At the HSE06 level, an isolated sheet of HfMoSe8Sn2 [#12] (layer number N = 1) (remark: not the ground state) shows a density of states within about 0.2 eV of the Fermi level of 0.116 states/eV per atom, a spin polarisation near the Fermi level of 6.70 % and a largest spin moment on one atom of 1.812 μB.
According to PBEsol, CuGe2LaNi(100) [#119] (6.3 Å thick film) (remark: doubtful) has a density of states within about 0.2 eV of the Fermi level of 0.680 states/eV per atom.
According to PBEsol, Co2Fe3Mn(010) [#65] (17.9 Å thick film) has a density of states within about 0.2 eV of the Fermi level of 0.971 states/eV per atom, a spin polarisation near the Fermi level of 27.92 % and a largest spin moment on one atom of 2.806 μB.
According to PBEsol, the (11-20) surface of Sc4GaAlN2 [P-6m2] (4.8 Å film) has a density of states within about 0.2 eV of the Fermi level of 0.861 states/eV per atom.
At the PBEsol level, B3V [#166] shows a density of states within about 0.2 eV of the Fermi level of 0.163 states/eV per atom, a shear modulus (Hill average) of 231.8 GPa, a Young's modulus (Hill average) of 544.9 GPa, an elastic constant C11 of 585.8 GPa, an elastic constant C12 of 96.99 GPa and an elastic constant C13 of 119.2 GPa.
At the HSE06 level, AgPd4(001) [#71] (13.8 Å thick film) shows a density of states within about 0.2 eV of the Fermi level of 0.903 states/eV per atom.
According to PBEsol, Pd3Se2(100) [#63] (7.1 Å thick film) (remark: doubtful) has a density of states within about 0.2 eV of the Fermi level of 0.532 states/eV per atom.
At the r2SCAN level, C3Ti2V(100) [#139] (7.5 Å thick film) shows a density of states within about 0.2 eV of the Fermi level of 0.336 states/eV per atom.